Relaxed structures from a DFT study of SiH adsorbed on Ir(100)

They can include metastable forms and reference structures, such as a clean host or a free molecule. Learned potentials proposed many of the starting structures, and made any amorphous part.

A slab (HIr80Si), relaxed in rev-vdW-DF2 with the first 48 atoms held:
82
Lattice="10.9144 0 0 0 10.9144 0 0 0 25" pbc="T T F"
Ir 0 0 6
Ir 2.729 0 6
Ir 5.457 0 6
Ir 8.186 0 6
Ir 0 2.729 6
Ir 2.729 2.729 6
Ir 5.457 2.729 6
Ir 8.186 2.729 6
Ir 0 5.457 6
Ir 2.729 5.457 6
Ir 5.457 5.457 6
Ir 8.186 5.457 6
Ir 0 8.186 6
Ir 2.729 8.186 6
Ir 5.457 8.186 6
Ir 8.186 8.186 6
Ir 1.364 1.364 7.929
Ir 4.093 1.364 7.929
Ir 6.822 1.364 7.929
Ir 9.55 1.364 7.929
Ir 1.364 4.093 7.929
Ir 4.093 4.093 7.929
Ir 6.822 4.093 7.929
Ir 9.55 4.093 7.929
Ir 1.364 6.822 7.929
Ir 4.093 6.822 7.929
Ir 6.822 6.822 7.929
Ir 9.55 6.822 7.929
Ir 1.364 9.55 7.929
Ir 4.093 9.55 7.929
Ir 6.822 9.55 7.929
Ir 9.55 9.55 7.929
Ir 0 0 9.859
Ir 2.729 0 9.859
Ir 5.457 0 9.859
Ir 8.186 0 9.859
Ir 0 2.729 9.859
Ir 2.729 2.729 9.859
Ir 5.457 2.729 9.859
Ir 8.186 2.729 9.859
Ir 0 5.457 9.859
Ir 2.729 5.457 9.859
Ir 5.457 5.457 9.859
Ir 8.186 5.457 9.859
Ir 0 8.186 9.859
Ir 2.729 8.186 9.859
Ir 5.457 8.186 9.859
Ir 8.186 8.186 9.859
Ir 1.354 1.354 11.807
Ir 4.093 1.367 11.827
Ir 6.832 1.354 11.807
Ir 9.55 1.367 11.82
Ir 1.368 4.093 11.826
Ir 4.093 4.093 11.813
Ir 6.819 4.093 11.827
Ir 9.551 4.093 11.822
Ir 1.355 6.832 11.807
Ir 4.093 6.819 11.828
Ir 6.831 6.832 11.808
Ir 9.55 6.819 11.82
Ir 1.367 9.55 11.82
Ir 4.093 9.551 11.822
Ir 6.819 9.55 11.82
Ir 9.55 9.55 11.812
Ir 8.191 2.723 13.639
Ir 10.91 2.723 13.639
Ir 8.191 5.462 13.639
Ir 10.91 5.462 13.639
Ir 2.723 8.191 13.639
Ir 5.462 8.191 13.639
Ir 8.187 8.187 13.638
Ir 10.912 8.187 13.638
Ir 2.723 10.91 13.639
Ir 5.462 10.91 13.639
Ir 8.187 10.913 13.638
Ir 10.912 10.912 13.638
Ir 2.715 2.716 13.679
Ir 5.47 2.715 13.679
Ir 2.715 5.47 13.679
Ir 5.471 5.47 13.68
Si 4.093 4.093 15.147
H 4.091 4.093 16.643
